Relaxed structures from a DFT study of these cases, among others:
- the reaction HF(g) → HF(surface, split or whole) on AlN(0001), with OH on three in four of the top Al atoms and H2O on the rest, after adsorbing 1.0 HF per nm²
- the removal of one surface atom as NH3(g) on AlN(0001), with OH on three in four of the top Al atoms and H2O on the rest, after adsorbing 1.0 HF per nm²
- the reaction HF(g) → HF(surface, split or whole) on AlN(0001), with OH on three in four of the top Al atoms and H2O on the rest, after adsorbing 2.0 HF per nm²
- the removal of one surface atom as NH3(g) on AlN(0001), with OH on three in four of the top Al atoms and H2O on the rest, after adsorbing 2.0 HF per nm²
- the reaction HF(g) → HF(surface, split or whole) on AlN(0001), with OH on three in four of the top Al atoms and H2O on the rest, after adsorbing 4.0 HF per nm²
- the removal of one surface atom as AlF3(g) on AlN(0001), with OH on three in four of the top Al atoms and H2O on the rest, after adsorbing 4.0 HF per nm²
- the removal of one surface atom as NH3(g) on AlN(0001), with OH on three in four of the top Al atoms and H2O on the rest, after adsorbing 4.0 HF per nm²
- the reaction HF(g) → HF(surface, split or whole) on AlN(0001), with OH on three in four of the top Al atoms and H2O on the rest, after adsorbing 6.0 HF per nm²

They can include metastable forms and reference structures, such as a clean host or a free molecule. Learned potentials proposed many of the starting structures, and made any amorphous part.

The surface at one coverage (Al48F6H30N48O12), relaxed in r2SCAN+rVV10 with the first 57 atoms held:
144
Lattice="10.7517 0 0 -5.3759 9.3113 0 0 0 31" pbc="T T F"
H 1.787 0.009 2
H -0.886 1.552 2
H 1.787 3.095 2.001
H 7.163 3.113 2
H 4.49 4.656 2.001
H 1.787 6.216 2.001
H 7.163 6.198 2.001
H -0.886 7.76 2.001
H 1.787 9.302 2.001
N 7.169 0.002 3.023
N 4.48 1.552 3.023
N 9.854 1.552 3.022
N 1.793 3.105 3.023
N 7.169 3.102 3.023
N -0.896 4.656 3.023
N 4.478 4.656 3.023
N -3.583 6.209 3.023
N 1.793 6.206 3.023
N -0.898 7.76 3.023
N 4.48 7.759 3.023
N -3.583 9.31 3.023
Al 3.62 0.064 3.588
Al 0.896 1.552 3.617
Al 6.199 1.552 3.587
Al 3.621 3.04 3.587
Al -1.755 3.167 3.588
Al 0.823 4.656 3.587
Al 6.272 4.655 3.618
Al -1.755 6.144 3.587
Al 3.62 6.271 3.587
Al 0.896 7.76 3.617
Al 6.199 7.759 3.587
Al 3.621 9.248 3.588
N 3.584 0 5.482
N 8.96 0 5.482
N 0.896 1.552 5.482
N 6.272 1.552 5.482
N -1.792 3.104 5.482
N 3.584 3.104 5.482
N 0.896 4.656 5.482
N 6.272 4.656 5.482
N -1.792 6.207 5.482
N 3.584 6.207 5.482
N -4.48 7.759 5.482
N 0.896 7.759 5.482
Al 1.792 0 6.071
Al 7.168 0 6.071
Al -0.896 1.552 6.071
Al 4.48 1.552 6.071
Al 1.792 3.104 6.071
Al 7.168 3.104 6.071
Al -0.896 4.656 6.071
Al 4.48 4.656 6.071
Al -3.584 6.207 6.071
Al 1.792 6.207 6.071
Al -0.896 7.759 6.071
Al 4.48 7.759 6.071
N 7.167 3.103 7.949
N -0.894 7.768 7.943
N 1.79 0.005 7.952
N 7.168 0 7.951
N 4.48 1.553 7.962
N 9.854 1.55 7.959
N 1.791 3.101 7.953
N -0.893 4.647 7.95
N 4.482 4.654 7.952
N -3.584 6.208 7.956
N 1.788 6.211 7.952
N 4.483 7.759 7.952
Al 6.279 4.655 8.548
Al -1.786 6.209 8.527
Al 3.58 0.001 8.581
Al 0.893 1.553 8.577
Al 6.275 1.55 8.585
Al 3.58 3.102 8.571
Al 8.953 3.101 8.584
Al 0.898 4.655 8.571
Al 3.582 6.211 8.563
Al -4.477 7.761 8.56
Al 0.894 7.766 8.571
Al 3.581 9.305 8.578
N 6.207 4.541 10.409
N -1.639 6.207 10.378
N 3.573 6.204 10.443
N 0.896 7.766 10.441
N -4.539 7.883 10.433
N 3.576 0.003 10.469
N 6.268 1.538 10.469
N 0.883 1.571 10.454
N 3.567 3.104 10.468
N 8.95 3.099 10.477
N 0.91 4.653 10.46
N 3.575 9.3 10.462
H 6.655 5.289 10.94
H -2.518 6.207 10.897
Al 4.437 4.654 11.024
Al 1.777 6.217 11.05
H -4.095 7.131 10.962
Al 1.793 0.056 11.114
Al 9.844 1.536 11.052
Al 4.48 1.554 11.066
Al 1.779 3.103 11.064
Al 7.163 3.06 11.146
Al -0.87 4.632 11.063
Al -0.87 7.783 11.076
Al 4.441 7.754 11.108
Al 1.784 9.3 11.083
F -3.332 6.213 12.505
F 9.741 1.484 12.745
F 4.348 1.597 12.746
F 1.671 3.093 12.753
O 6.879 3.152 12.845
O 4.658 4.849 12.824
O -1.039 4.851 12.792
O 1.842 6.348 12.809
O 4.611 7.399 12.816
O -1.088 7.54 12.798
O 1.707 9.071 12.811
O 1.607 0.021 12.857
H 4.725 5.856 13.044
H 5.444 4.33 13.136
H 1.882 7.291 13.093
H 1.548 0.889 13.274
H 5.257 7.933 13.294
H 7.5 0.427 13.363
H -0.782 4.146 13.438
H 7.366 3.712 13.479
H -0.758 8.187 13.46
H 1.643 5.651 13.795
Al -2.053 6.157 13.792
H -3.304 8.26 13.979
H 4.625 0.78 14.25
H -0.914 2.37 14.311
H 1.178 4.184 14.64
F 7.876 4.837 14.622
O -3.005 7.595 14.667
O 4.599 0.01 14.847
O -0.669 3.161 14.815
O 1.376 5.12 14.81
H 0.485 5.541 15.035
H -1.497 3.554 15.141
F -0.816 6.275 15.059
H -2.369 8.088 15.21
H 0.067 9.302 15.306

The surface at one coverage (Al48F6H30N48O12), relaxed in r2SCAN+rVV10 with the first 57 atoms held:
144
Lattice="10.7517 0 0 -5.3759 9.3113 0 0 0 31" pbc="T T F"
H 1.787 0.009 2
H -0.886 1.552 2
H 1.787 3.095 2.001
H 7.163 3.113 2
H 4.49 4.656 2.001
H 1.787 6.216 2.001
H 7.163 6.198 2.001
H -0.886 7.76 2.001
H 1.787 9.302 2.001
N 7.169 0.002 3.023
N 4.48 1.552 3.023
N 9.854 1.552 3.022
N 1.793 3.105 3.023
N 7.169 3.102 3.023
N -0.896 4.656 3.023
N 4.478 4.656 3.023
N -3.583 6.209 3.023
N 1.793 6.206 3.023
N -0.898 7.76 3.023
N 4.48 7.759 3.023
N -3.583 9.31 3.023
Al 3.62 0.064 3.588
Al 0.896 1.552 3.617
Al 6.199 1.552 3.587
Al 3.621 3.04 3.587
Al -1.755 3.167 3.588
Al 0.823 4.656 3.587
Al 6.272 4.655 3.618
Al -1.755 6.144 3.587
Al 3.62 6.271 3.587
Al 0.896 7.76 3.617
Al 6.199 7.759 3.587
Al 3.621 9.248 3.588
N 3.584 0 5.482
N 8.96 0 5.482
N 0.896 1.552 5.482
N 6.272 1.552 5.482
N -1.792 3.104 5.482
N 3.584 3.104 5.482
N 0.896 4.656 5.482
N 6.272 4.656 5.482
N -1.792 6.207 5.482
N 3.584 6.207 5.482
N -4.48 7.759 5.482
N 0.896 7.759 5.482
Al 1.792 0 6.071
Al 7.168 0 6.071
Al -0.896 1.552 6.071
Al 4.48 1.552 6.071
Al 1.792 3.104 6.071
Al 7.168 3.104 6.071
Al -0.896 4.656 6.071
Al 4.48 4.656 6.071
Al -3.584 6.207 6.071
Al 1.792 6.207 6.071
Al -0.896 7.759 6.071
Al 4.48 7.759 6.071
N 7.169 3.113 7.942
N -0.895 4.657 7.948
N 1.79 6.211 7.948
N 1.802 9.3 7.943
N 1.788 0.001 7.955
N 4.476 1.548 7.969
N -0.893 1.556 7.962
N 1.793 3.102 7.954
N 4.48 4.653 7.954
N 7.162 6.206 7.955
N -0.898 7.76 7.952
N 4.48 7.761 7.951
Al 6.282 1.547 8.509
Al 0.9 1.552 8.586
Al -1.79 3.114 8.572
Al 3.584 3.102 8.565
Al 0.894 4.66 8.566
Al 6.269 4.657 8.575
Al -1.795 6.203 8.571
Al 3.583 6.213 8.567
Al 0.891 7.758 8.568
Al 6.264 7.759 8.581
Al -1.799 9.305 8.574
Al 3.595 9.309 8.579
N 6.434 1.537 10.359
N 0.887 4.675 10.441
N -1.806 6.184 10.448
N 3.574 6.221 10.442
N 0.887 7.764 10.442
N 8.983 0.004 10.476
N 0.899 1.56 10.467
N -1.795 3.128 10.459
N 3.514 3.223 10.454
N 6.263 4.65 10.46
N 6.244 7.743 10.46
N -1.883 9.174 10.455
H 5.533 1.525 10.833
H 3.945 0.613 10.978
H 3.957 2.463 10.972
Al 1.824 9.274 11.038
Al -0.896 1.577 11.06
Al 1.733 3.132 11.088
Al 7.177 3.116 11.051
Al -0.89 4.668 11.078
Al 4.486 4.717 11.073
Al 1.789 6.215 11.055
Al 7.162 6.21 11.057
Al -0.895 7.695 11.106
Al 4.468 7.752 11.111
Al -3.659 9.29 11.126
F 4.687 1.433 12.411
F -0.923 1.752 12.736
F 7.147 6.159 12.747
F 1.803 6.348 12.737
O 6.963 0.103 12.805
O 6.874 2.824 12.772
F 1.734 3.203 12.766
F 4.471 4.723 12.773
O -0.782 4.775 12.837
O 1.657 0.008 12.864
O -0.9 7.635 12.854
O 4.376 7.717 12.857
H 0.041 4.397 13.181
H -0.826 6.723 13.179
H 4.211 6.84 13.221
H -4.06 8.513 13.27
H 1.66 8.557 13.25
H 7.334 3.42 13.432
Al 5.945 1.451 13.696
H -0.598 8.625 13.899
H 4.694 3.54 13.965
H -1.904 4.457 14.005
H 2.262 0.904 14.101
H 9.808 0.932 14.238
H 4.069 8.802 14.276
H 7.544 5.08 14.524
O 5.039 0.045 14.588
O 4.843 2.783 14.574
O 8.059 4.265 14.587
H 3.94 2.4 14.734
O 9.434 0.281 14.86
O 2.677 1.269 14.938
H 4.192 0.315 14.997
H 8.057 0.98 15.029
O 7.217 1.564 15.108
H 7.531 2.468 15.281
H 1.949 1.458 15.535

The surface at one coverage (Al48F6H30N48O12), relaxed in r2SCAN+rVV10 with the first 57 atoms held:
144
Lattice="10.7517 0 0 -5.3759 9.3113 0 0 0 31" pbc="T T F"
H 1.787 0.009 2
H -0.886 1.552 2
H 1.787 3.095 2.001
H 7.163 3.113 2
H 4.49 4.656 2.001
H 1.787 6.216 2.001
H 7.163 6.198 2.001
H -0.886 7.76 2.001
H 1.787 9.302 2.001
N 7.169 0.002 3.023
N 4.48 1.552 3.023
N 9.854 1.552 3.022
N 1.793 3.105 3.023
N 7.169 3.102 3.023
N -0.896 4.656 3.023
N 4.478 4.656 3.023
N -3.583 6.209 3.023
N 1.793 6.206 3.023
N -0.898 7.76 3.023
N 4.48 7.759 3.023
N -3.583 9.31 3.023
Al 3.62 0.064 3.588
Al 0.896 1.552 3.617
Al 6.199 1.552 3.587
Al 3.621 3.04 3.587
Al -1.755 3.167 3.588
Al 0.823 4.656 3.587
Al 6.272 4.655 3.618
Al -1.755 6.144 3.587
Al 3.62 6.271 3.587
Al 0.896 7.76 3.617
Al 6.199 7.759 3.587
Al 3.621 9.248 3.588
N 3.584 0 5.482
N 8.96 0 5.482
N 0.896 1.552 5.482
N 6.272 1.552 5.482
N -1.792 3.104 5.482
N 3.584 3.104 5.482
N 0.896 4.656 5.482
N 6.272 4.656 5.482
N -1.792 6.207 5.482
N 3.584 6.207 5.482
N -4.48 7.759 5.482
N 0.896 7.759 5.482
Al 1.792 0 6.071
Al 7.168 0 6.071
Al -0.896 1.552 6.071
Al 4.48 1.552 6.071
Al 1.792 3.104 6.071
Al 7.168 3.104 6.071
Al -0.896 4.656 6.071
Al 4.48 4.656 6.071
Al -3.584 6.207 6.071
Al 1.792 6.207 6.071
Al -0.896 7.759 6.071
Al 4.48 7.759 6.071
N 7.152 3.107 7.943
N -0.884 4.655 7.934
N -0.884 7.77 7.942
N 1.787 0.004 7.955
N -0.892 1.544 7.961
N 4.478 1.548 7.954
N 1.788 3.099 7.952
N 4.478 4.66 7.95
N 1.797 6.209 7.963
N 7.164 6.211 7.96
N 4.478 7.757 7.967
N 1.795 9.305 7.951
Al 8.957 3.104 8.506
Al -1.783 6.212 8.511
Al 8.956 -0.001 8.577
Al 6.269 1.538 8.57
Al 0.894 1.553 8.575
Al 3.585 3.104 8.566
Al 0.905 4.656 8.583
Al 6.262 4.666 8.557
Al 3.585 6.204 8.609
Al -4.481 7.764 8.578
Al 0.904 7.758 8.589
Al -1.796 9.309 8.576
N 8.873 3.226 10.349
N 3.587 3.09 10.433
N 6.181 4.562 10.428
N -1.637 6.225 10.355
N 6.263 1.523 10.455
N 1.021 1.567 10.458
N 0.913 4.649 10.475
N 3.584 6.185 10.508
N 0.902 7.751 10.471
N -4.545 7.885 10.46
N 3.495 9.208 10.461
N -1.79 9.299 10.463
H 9.317 2.478 10.882
H -2.519 6.194 10.866
H 9.316 0.656 10.977
H 0.147 1.583 10.984
Al 7.131 3.066 11.03
H 6.66 5.279 10.977
H -4.102 7.118 10.97
Al -0.869 7.778 11.043
Al 4.471 1.549 11.062
Al 1.839 3.14 11.094
Al 4.433 4.615 11.136
Al -0.868 4.659 11.061
Al 1.785 6.21 11.139
Al 1.837 0.015 11.171
Al 4.444 7.724 11.167
Al 1.732 9.298 11.156
F -3.332 6.19 12.477
F -1.079 2.02 12.607
F 4.436 1.493 12.738
O -1.21 4.676 12.736
F 1.905 3.063 12.768
O 7.276 3.128 12.77
O -1.055 7.519 12.794
O 1.665 0.015 12.91
O 4.565 4.462 12.869
O 1.78 6.319 12.891
O 4.545 7.844 12.891
O 1.699 9.282 12.904
H 6.505 3.509 13.219
H 1.969 8.412 13.239
H 5.208 8.505 13.151
H 1.751 0.885 13.324
H 4.018 3.767 13.256
H 2.54 5.919 13.331
H -0.66 8.192 13.365
Al -1.806 3.216 13.74
Al -1.976 6.061 13.683
H 7.695 1.085 14.077
H -3.124 8.102 14.14
H 0.393 6.071 14.209
H 5.022 6.822 14.224
F -2.704 4.685 14.635
O 8.09 1.757 14.704
H 5.493 5.466 14.711
O -2.905 7.334 14.72
O -0.373 5.968 14.819
H -3.823 6.948 14.95
F -0.582 3.297 14.955
O 5.457 6.388 14.993
H -0.32 5.024 15.107
H 8.678 1.303 15.316

The surface at one coverage (Al48F8H32N48O12), relaxed in r2SCAN+rVV10 with the first 57 atoms held:
148
Lattice="10.7517 0 0 -5.3759 9.3113 0 0 0 31" pbc="T T F"
H 1.787 0.009 2
H -0.886 1.552 2
H 1.787 3.095 2.001
H 7.163 3.113 2
H 4.49 4.656 2.001
H 1.787 6.216 2.001
H 7.163 6.198 2.001
H -0.886 7.76 2.001
H 1.787 9.302 2.001
N 7.169 0.002 3.023
N 4.48 1.552 3.023
N 9.854 1.552 3.022
N 1.793 3.105 3.023
N 7.169 3.102 3.023
N -0.896 4.656 3.023
N 4.478 4.656 3.023
N -3.583 6.209 3.023
N 1.793 6.206 3.023
N -0.898 7.76 3.023
N 4.48 7.759 3.023
N -3.583 9.31 3.023
Al 3.62 0.064 3.588
Al 0.896 1.552 3.617
Al 6.199 1.552 3.587
Al 3.621 3.04 3.587
Al -1.755 3.167 3.588
Al 0.823 4.656 3.587
Al 6.272 4.655 3.618
Al -1.755 6.144 3.587
Al 3.62 6.271 3.587
Al 0.896 7.76 3.617
Al 6.199 7.759 3.587
Al 3.621 9.248 3.588
N 3.584 0 5.482
N 8.96 0 5.482
N 0.896 1.552 5.482
N 6.272 1.552 5.482
N -1.792 3.104 5.482
N 3.584 3.104 5.482
N 0.896 4.656 5.482
N 6.272 4.656 5.482
N -1.792 6.207 5.482
N 3.584 6.207 5.482
N -4.48 7.759 5.482
N 0.896 7.759 5.482
Al 1.792 0 6.071
Al 7.168 0 6.071
Al -0.896 1.552 6.071
Al 4.48 1.552 6.071
Al 1.792 3.104 6.071
Al 7.168 3.104 6.071
Al -0.896 4.656 6.071
Al 4.48 4.656 6.071
Al -3.584 6.207 6.071
Al 1.792 6.207 6.071
Al -0.896 7.759 6.071
Al 4.48 7.759 6.071
N 7.17 3.111 7.944
N -0.895 4.656 7.946
N 1.791 9.304 7.947
N -0.892 1.55 7.952
N 4.479 1.553 7.966
N 1.793 3.099 7.953
N 4.476 4.657 7.954
N 1.787 6.216 7.96
N 7.164 6.206 7.951
N -0.892 7.762 7.954
N 4.483 7.758 7.951
N -3.584 9.308 7.954
Al 6.277 1.552 8.532
Al 3.583 0 8.565
Al 0.899 1.545 8.577
Al -1.786 3.105 8.562
Al 3.585 3.102 8.563
Al 0.893 4.655 8.563
Al 6.267 4.658 8.568
Al -1.794 6.206 8.566
Al 3.583 6.217 8.575
Al 0.892 7.766 8.593
Al 6.269 7.755 8.586
Al 3.586 9.305 8.569
N 6.427 1.56 10.392
N -1.775 3.107 10.443
N 0.883 4.657 10.441
N 6.258 4.652 10.442
N -1.797 6.191 10.439
N -1.863 9.195 10.441
N 3.592 9.303 10.444
N 0.896 1.545 10.453
N 3.514 3.222 10.452
N 3.574 6.231 10.456
N 6.262 7.738 10.472
N 0.892 7.777 10.489
H 5.553 1.564 10.917
H 3.971 0.628 10.966
Al 9.854 1.544 11.043
H 3.968 2.473 10.976
Al 7.205 3.144 11.042
Al 1.73 3.111 11.072
Al -0.898 4.66 11.052
Al 4.486 4.722 11.077
Al 1.785 6.2 11.05
Al 7.171 6.195 11.069
Al -0.896 7.703 11.107
Al 4.476 7.762 11.107
Al -3.64 9.29 11.119
Al 1.83 9.302 11.088
F 4.933 1.546 12.628
F -0.867 1.509 12.731
F -0.928 4.642 12.733
F 7.161 5.98 12.738
F 1.711 6.167 12.721
O 7.21 0.32 12.848
F 1.791 2.99 12.757
O 7.067 3.077 12.812
F 4.411 4.667 12.766
O -0.978 7.775 12.845
O 4.393 7.816 12.851
O -3.573 9.191 12.851
H 8.066 0.093 13.246
H 7.205 3.938 13.237
H -1.791 8.182 13.19
H 1.855 0.705 13.343
H 5.195 8.168 13.263
Al 6.236 1.688 13.851
H -0.131 7.45 13.904
H 4.924 3.792 14.023
H -0.374 2.479 14.204
H 2.34 3.89 14.197
H 3.481 7.048 14.156
H -0.763 3.905 14.405
O 5.283 3.165 14.692
H 1.374 7.176 14.719
O 0.409 7.44 14.831
O -0.649 3.085 14.912
F 5.518 0.591 15.006
H 8.54 2.36 14.962
O 2.98 6.866 14.987
O 7.703 1.836 15.06
O 2.533 4.108 15.127
H 2.917 5.89 15.07
H 0.38 8.419 15.066
H 4.533 2.958 15.265
H 1.701 3.898 15.57
H 7.887 1.079 15.677
H 3.049 8.191 16.091
O 2.911 9.045 16.557
H 3.628 9.127 17.189

The surface at one coverage (Al48F8H32N48O12), relaxed in r2SCAN+rVV10 with the first 57 atoms held:
148
Lattice="10.7517 0 0 -5.3759 9.3113 0 0 0 31" pbc="T T F"
H 1.787 0.009 2
H -0.886 1.552 2
H 1.787 3.095 2.001
H 7.163 3.113 2
H 4.49 4.656 2.001
H 1.787 6.216 2.001
H 7.163 6.198 2.001
H -0.886 7.76 2.001
H 1.787 9.302 2.001
N 7.169 0.002 3.023
N 4.48 1.552 3.023
N 9.854 1.552 3.022
N 1.793 3.105 3.023
N 7.169 3.102 3.023
N -0.896 4.656 3.023
N 4.478 4.656 3.023
N -3.583 6.209 3.023
N 1.793 6.206 3.023
N -0.898 7.76 3.023
N 4.48 7.759 3.023
N -3.583 9.31 3.023
Al 3.62 0.064 3.588
Al 0.896 1.552 3.617
Al 6.199 1.552 3.587
Al 3.621 3.04 3.587
Al -1.755 3.167 3.588
Al 0.823 4.656 3.587
Al 6.272 4.655 3.618
Al -1.755 6.144 3.587
Al 3.62 6.271 3.587
Al 0.896 7.76 3.617
Al 6.199 7.759 3.587
Al 3.621 9.248 3.588
N 3.584 0 5.482
N 8.96 0 5.482
N 0.896 1.552 5.482
N 6.272 1.552 5.482
N -1.792 3.104 5.482
N 3.584 3.104 5.482
N 0.896 4.656 5.482
N 6.272 4.656 5.482
N -1.792 6.207 5.482
N 3.584 6.207 5.482
N -4.48 7.759 5.482
N 0.896 7.759 5.482
Al 1.792 0 6.071
Al 7.168 0 6.071
Al -0.896 1.552 6.071
Al 4.48 1.552 6.071
Al 1.792 3.104 6.071
Al 7.168 3.104 6.071
Al -0.896 4.656 6.071
Al 4.48 4.656 6.071
Al -3.584 6.207 6.071
Al 1.792 6.207 6.071
Al -0.896 7.759 6.071
Al 4.48 7.759 6.071
N 1.792 0.011 7.941
N 4.479 1.547 7.945
N 1.789 3.093 7.948
N 7.152 3.115 7.948
N 4.487 4.648 7.95
N -0.894 4.658 7.938
N -0.878 7.759 7.939
N 1.786 9.306 7.945
N 9.855 1.549 7.974
N -3.586 6.211 7.98
N 1.791 6.208 7.964
N 4.482 7.765 7.969
Al 8.947 3.111 8.521
Al -1.778 6.22 8.535
Al 8.935 0.006 8.571
Al 0.9 1.547 8.578
Al 6.26 1.544 8.583
Al 3.588 3.085 8.587
Al 0.896 4.639 8.55
Al 6.263 4.661 8.581
Al 3.594 6.192 8.554
Al -4.463 7.784 8.57
Al 0.899 7.77 8.588
Al -1.786 9.308 8.578
N 6.282 1.542 10.432
N 3.57 3.088 10.445
N 8.868 3.248 10.379
N 0.898 4.635 10.437
N -1.636 6.229 10.405
N 3.588 6.169 10.439
N -1.771 9.261 10.415
N 1.019 1.569 10.465
N 6.177 4.566 10.492
N 0.921 7.738 10.491
N -4.525 7.939 10.455
N 3.452 9.199 10.463
H -2.552 6.23 10.844
H 9.299 0.655 10.941
H 9.318 2.469 10.857
H -4.071 7.16 10.931
H 0.13 1.558 10.958
H 6.645 5.319 10.992
Al 1.793 6.186 10.951
Al 4.448 7.715 11.018
Al 7.114 3.045 11.073
Al 1.841 3.125 11.099
Al 4.409 4.584 11.146
Al -0.858 4.659 11.073
Al -0.847 7.824 11.118
Al 7.022 0.015 11.235
Al 1.94 0.112 11.245
Al 4.477 1.529 11.293
F 5.387 0.146 12.318
F 3.005 1.269 12.402
F 5.091 2.707 12.536
F -0.783 1.959 12.569
O 7.575 2.954 12.786
F 1.722 3.417 12.786
O -1.008 4.636 12.824
O 1.852 6.081 12.813
O -1.144 7.301 12.831
O 4.48 7.725 12.806
O 4.114 5.05 12.87
F 7.27 5.996 12.85
O -4.028 8.92 12.901
H 2.759 5.582 13.008
H 5.886 8.384 13.029
O 2.386 9.223 12.983
H 3.206 8.652 13.068
H 1.136 5.521 13.163
H 4.489 6.817 13.164
H 6.791 2.902 13.345
H 4.301 4.312 13.46
H -0.801 7.936 13.468
H 7.901 0.663 13.613
Al -2.004 5.861 13.722
Al -1.549 3.045 13.753
H -3.565 9.122 13.768
H 0.791 3.173 14.139
F 8.613 1.692 14.741
O 0.053 3.179 14.783
F -2.381 4.368 14.767
H 3.195 0.541 15.168
O -1.878 6.847 15.2
O -2.883 9.195 15.188
H -2.445 8.278 15.275
H 0.181 2.4 15.408
H 10.075 0.749 15.836
H 0.865 0.469 15.951
H -2.011 6.363 16.017
O 0.144 1.05 16.251

The surface at one coverage (Al48F8H32N48O12), relaxed in r2SCAN+rVV10 with the first 57 atoms held:
148
Lattice="10.7517 0 0 -5.3759 9.3113 0 0 0 31" pbc="T T F"
H 1.787 0.009 2
H -0.886 1.552 2
H 1.787 3.095 2.001
H 7.163 3.113 2
H 4.49 4.656 2.001
H 1.787 6.216 2.001
H 7.163 6.198 2.001
H -0.886 7.76 2.001
H 1.787 9.302 2.001
N 7.169 0.002 3.023
N 4.48 1.552 3.023
N 9.854 1.552 3.022
N 1.793 3.105 3.023
N 7.169 3.102 3.023
N -0.896 4.656 3.023
N 4.478 4.656 3.023
N -3.583 6.209 3.023
N 1.793 6.206 3.023
N -0.898 7.76 3.023
N 4.48 7.759 3.023
N -3.583 9.31 3.023
Al 3.62 0.064 3.588
Al 0.896 1.552 3.617
Al 6.199 1.552 3.587
Al 3.621 3.04 3.587
Al -1.755 3.167 3.588
Al 0.823 4.656 3.587
Al 6.272 4.655 3.618
Al -1.755 6.144 3.587
Al 3.62 6.271 3.587
Al 0.896 7.76 3.617
Al 6.199 7.759 3.587
Al 3.621 9.248 3.588
N 3.584 0 5.482
N 8.96 0 5.482
N 0.896 1.552 5.482
N 6.272 1.552 5.482
N -1.792 3.104 5.482
N 3.584 3.104 5.482
N 0.896 4.656 5.482
N 6.272 4.656 5.482
N -1.792 6.207 5.482
N 3.584 6.207 5.482
N -4.48 7.759 5.482
N 0.896 7.759 5.482
Al 1.792 0 6.071
Al 7.168 0 6.071
Al -0.896 1.552 6.071
Al 4.48 1.552 6.071
Al 1.792 3.104 6.071
Al 7.168 3.104 6.071
Al -0.896 4.656 6.071
Al 4.48 4.656 6.071
Al -3.584 6.207 6.071
Al 1.792 6.207 6.071
Al -0.896 7.759 6.071
Al 4.48 7.759 6.071
N 7.153 3.113 7.94
N -0.888 4.667 7.937
N -0.884 7.776 7.947
N 1.788 9.303 7.944
N 1.787 0.002 7.956
N 4.482 1.547 7.952
N 9.854 1.545 7.965
N 1.791 3.09 7.953
N 4.481 4.653 7.954
N -3.583 6.207 7.971
N 1.795 6.205 7.951
N 4.477 7.76 7.963
Al -1.797 3.113 8.497
Al -1.776 6.23 8.543
Al 3.586 0.007 8.591
Al 0.89 1.549 8.571
Al 6.273 1.539 8.57
Al 3.592 3.09 8.581
Al 0.906 4.651 8.562
Al 6.264 4.662 8.568
Al 3.58 6.2 8.581
Al -4.48 7.761 8.559
Al 0.905 7.755 8.597
Al 3.562 9.31 8.576
N -1.872 3.246 10.342
N 6.299 1.544 10.434
N 0.916 4.628 10.444
N -1.618 6.269 10.403
N 3.569 0.017 10.472
N 1.01 1.55 10.463
N 3.596 3.072 10.453
N 6.178 4.553 10.46
N 3.58 6.183 10.468
N 0.926 7.718 10.467
N 6.209 7.863 10.453
N 3.463 9.193 10.454
H -1.417 2.483 10.841
H -2.508 6.224 10.895
H 6.657 7.082 10.931
H 9.288 0.65 10.952
H 0.136 1.577 10.99
Al 7.15 3.061 11.025
Al -0.852 4.672 11.039
H 6.656 5.269 11.009
Al 1.839 0.003 11.123
Al 1.843 3.126 11.067
Al 4.408 4.628 11.11
Al 1.782 6.187 11.101
Al 4.437 7.72 11.098
Al 4.541 1.523 11.173
Al -0.822 7.859 11.159
Al 1.668 9.29 11.23
F 0.028 9.309 12.223
F -0.951 1.904 12.536
F -3.383 5.948 12.636
O -1.149 4.54 12.732
F 4.592 2.166 12.781
O 7.377 2.964 12.777
F 1.806 3.115 12.765
O 4.458 7.974 12.819
F -3.535 9.272 12.819
O 4.311 4.752 12.872
O 1.71 6.174 12.863
O -1.208 7.346 12.855
O 2.355 9.258 12.962
H 3.243 8.735 13.052
H 4.206 3.847 13.208
H 2.493 5.725 13.217
H 6.588 2.815 13.314
H 4.789 7.399 13.527
H -0.757 7.944 13.461
H 7.787 0.694 13.597
Al -1.691 3.053 13.7
Al -1.946 5.866 13.705
H 0.693 3.246 13.981
H 5.062 5.551 14.068
H 0.492 6.053 14.084
H 0.574 0.331 14.161
H -3.031 7.893 14.491
F 8.487 1.764 14.745
O 0.002 3.121 14.673
F -2.413 4.444 14.76
O -0.249 6 14.76
O 5.357 6.204 14.771
O -2.903 7.028 14.912
H 10.058 0.481 15.011
H 0.188 2.191 15.003
H -3.832 6.668 14.987
O 0.272 0.537 15.062
H -0.102 5.169 15.237
H 4.784 6.078 15.532
